Computed values

Formula  System  Functional  Remark  Result
a shorted capacitor of polar (Pca21) Hf0.5Zr0.5O2 (001) between Mo(110) electrodes  8 cation planes thick, ordered alloy, bcc Mo strained to fit the film, abrupt single-domain model, polarization counted from cubic fluorite, polarized from bottom to top, with one O vacancy between cation planes 2 and 3 from the bottom, on a site that is threefold in the bulk, one per 79 Å², neutral cell  r2SCAN+rVV10  not checked against measurements  distance between the vacant site and its nearest Zr neighbour in the relaxed structure 2.41 angstrom; distance between the vacant site and its nearest O neighbour in the relaxed structure 1.93 angstrom; distance between the vacant site and its nearest Hf neighbour in the relaxed structure 2.24 angstrom
short-circuited Ir(110)/Pca2_1-Hf0.5Zr0.5O2(001)/Ir(110) heterostructure  8 cation planes thick, ordered alloy, fcc Ir strained to fit the film, abrupt single-domain model, polarization counted from cubic fluorite, polarized from bottom to top, with one O moved from the film's outermost layer into the electrode at the top interface, one per 79 Å², neutral cell  r2SCAN+rVV10  not checked against measurements; an electrode reconstructed; the defect is spread over several sites  distance between the vacant site and its nearest Zr neighbour in the relaxed structure 2.04 angstrom; distance between the vacant site and its nearest O neighbour in the relaxed structure 2.05 angstrom; distance between the vacant site and its nearest Ir neighbour in the relaxed structure 1.81 angstrom; distance between the vacant site and its nearest Hf neighbour in the relaxed structure 1.82 angstrom; distance from the moved O to the nearest Ir (after relaxation) 1.97 Å